Computed values

## tetragonal (P42/nmc) ZrO₂ with Si on 12.5% of the cation sites, the dopants occupying adjacent cation planes in turn, normal to the b axis of the polar phase, variable-cell relaxation to zero stress, Zr₂₈Si₄O₆₄ supercell
r²SCAN+rVV10 results
remark: not checked against measurements
minimum pseudocubic lattice parameter: 4.994 Å
pseudocubic lattice parameter b_pc, with a_pc ≤ b_pc ≤ c_pc: 5.084 Å
longest pseudocubic lattice constant: 5.131 Å

## amorphous In-Ga-Zn oxide (In:Ga:Zn = 4:1:1), O atom (bonded to 3 In; 3.53 Å from the defect) at an O vacancy (charge +2; the missing O was bonded to 3 In and 1 Ga; nearest metals Ga at 2.1 Å, In at 2.5 Å, In at 2.5 Å, In at 2.6 Å and Zn at 2.8 Å)
r2SCAN results
remark: such values missed their lab check; a learned potential made the glass
NQCC C_Q for ¹⁷O: 3.04 MHz
η_Q: 0.56

## 5-layer stack of MoS2 in AbA CaC AbA CaC AcA stacking, stacking order: bottom → top, anions: uppercase
rev-vdW-DF2 with spin-orbit coupling results
remark: not checked against measurements
Γ-point valence band edge referenced to the upper vacuum level: -5.494 eV
projected weight of the highest-energy valence band state on layer 1 from the bottom: 6 %
projected weight of the highest-energy valence band state on layer 2 from the bottom: 28 %
projected weight of the highest-energy valence band state on layer 3 from the bottom: 42 %
projected weight of the highest-energy valence band state on layer 4 from the bottom: 21 %
projected weight of the highest-energy valence band state on layer 5 from the bottom: 3 %

## oxo-transfer reaction WO₃ + CO → WO₂ + CO₂ in the gas phase
r²SCAN-D4 on a saddle from the learned potential OrbMol-v2 results
remark: not checked against measurements; DFT didn't confirm this saddle
TS electronic energy relative to the isolated reactants (singlet surface, step 2 of 2): -6.9 kJ/mol